DFT results

formula	case	theory	remark	result
Si vacancy near the interface of pseudomorphic Si₀.₇₅Ge₀.₂₅ on Si(001)	Si side of interface 1, 3.4 Å in, site bound to 4 Si	r²SCAN	one site in one model; one charge is only metastable; the same calculation in HSE06 missed its lab check	transition level above valence band of Si0.75Ge0.25 (+2/+1) -0.26 eV
Si dangling orbital (•Si≡Ge2Si) in the near-interface region of HfO₂/SiO₂ on (001)-oriented Si₀.₇₅Ge₀.₂₅ strained to the Si lattice	0.6 Å deep in Si₀.₇₅Ge₀.₂₅ from interface 4, the bottom (001) face of Si₀.₇₅Ge₀.₂₅ in contact with SiO₂	HISS	one site in one model; the same calculation in HSE06 failed its lab check on Si and SiC	transition level above valence band of Si0.75Ge0.25 (0/-1) 0.81 eV
H_i near the SiO₂/Si₀.₇₅Ge₀.₂₅(001) interface, Si₀.₇₅Ge₀.₂₅ strained to Si	within amorphous SiO₂, 5.6 Å off interface 1, attached to 1 O in charge state q = +1, to 1 Si in charge state q = -1	TASK	one site in one model; one charge is only metastable; the same calculation in HSE06 missed its lab check	transition level above valence band of Si0.75Ge0.25 (+1/0) 0.94 eV